We ran EV93 on Zn substituting for Cu (site 1 of 3) in Pt3Cu5 (space group Cmmm) (1 in 20) and found that its DOS within ~0.4 eV of E_F is 0.651 states/eV per atom.
We ran HISS on Hf replacing Zr (Hf_Zr) in Cs2Cu2ZrTe4 (cesium copper zirconium telluride) (space group C222, No. 21) (1 out of 4) and found that its calculated maximum gap around the Fermi energy is 2.211 eV and its calculated energy gap between occupied and unoccupied states is 2.211 eV.
We ran PET-OMat-S (machine-learned potential) on a neutral Sr vacancy (V_Sr) (8-fold site) in Sr4HfO6 (strontium hafnium oxide) (space group R-3c, No. 167) (44-atom supercell, elemental reference states) and found that its energy of formation is 7.28 eV.
We ran r2SCAN on the (010) facet of LiSrAs (lithium strontium arsenide) (space group Pnma, No. 62) (t_film = 11.2 Å) and found that its ionisation energy is 3.09 eV.
We ran BLYP on a neutral Sn vacancy (V_Sn) (site 1 of 2) in SnSi6 (tin silicide) (space group Cm, No. 8) (42-atom supercell) (remark: doubtful) and found that its total spin moment m_s of the cell is 0.375 Bohr magnetons and its largest atomic spin magnetic moment is 0.028 Bohr magnetons.
When intermetallic PdHg (001) (space group P2_13, No. 198) (t_film = 5.2 Å) is calculated with v2-sregTM (remark: doubtful), the DOS within ~0.2 eV of E_F is 0.385 states/eV per atom.
We ran PET-OMat-S (machine-learned potential) on Zr5FeZn4 (space group P4/mmm) and found that its bulk modulus B is 109 GPa.
When D03 Ta3W (110) (t_film = 4.6 Å) is calculated with HSE12, the calculated E_gap is 0.00 eV.
When intermetallic TaPt12Al3 (space group P4/mmm, No. 123) is calculated with r²SCAN+SOC, the DOS within ~0.4 eV of E_F is 0.427 states/eV per atom.
When the (001) surface of Y2Pd2Cu3 (space group C2/m) (11.8 Å film) is calculated with LDA, the DOS within ~0.2 eV of E_F is 0.653 states/eV per atom.
We ran MS-B86bl on Sr4IrRuO8 (space group Cmmm) and found that its net spin moment is 0.21 μ_B/atom.
When a neutral O interstitial in GdNi2O4 (space group I41/a) (28-atom cell, from the pure elements) is calculated with r2SCAN (remark: doubtful: it includes the strain energy of another functional's geometry), the energy of formation is 2.23 eV.